| Crystal | System | Functional | Remark | Harmonic wavenumber [cm-1] |
|---|---|---|---|---|
| ZnO | N replacing O neighboring Na replacing Zn, charge +2, C1 symmetry, local vibrational mode: the 2nd highest of 2, mostly of atoms other than the defect's N, in a phonon gap | PBEsol at r2SCAN's lattice | its lab check passed, but had no case like this | 354 |